First-principles data

## KAlO2 in Pbca, No. 61, Zn_Al center
the study of a defect (r²SCAN, against HSE06's band edges, with one trapped carrier's self-interaction removed) results
defect formation energy for a midgap Fermi level, minimized over the allowed atomic chemical potentials: 0.29 eV

## Cu2CdSnSeS3 in Cm, No. 8, Mg_i center
the study of a defect (r²SCAN, against HSE06's band edges) results
defect formation energy for a midgap Fermi level, minimized over the allowed atomic chemical potentials: 2.16 eV
formation energy of the interstitial with the Fermi level at midgap, referenced to the pure element: -0.37 eV

## delta-WO3, F_i center
the study of a defect (r²SCAN, against HSE06's band edges) results
defect formation energy for a midgap Fermi level, minimized over the allowed atomic chemical potentials: 2.59 eV
formation energy of the interstitial with the Fermi level at midgap, referenced to the pure element: 0.12 eV

## Ag2HgGeTe3S in Cm, No. 8, H_i center
the study of a defect (r²SCAN+rVV10, against HSE06's band edges) results
defect formation energy for a midgap Fermi level, minimized over the allowed atomic chemical potentials: 1.11 eV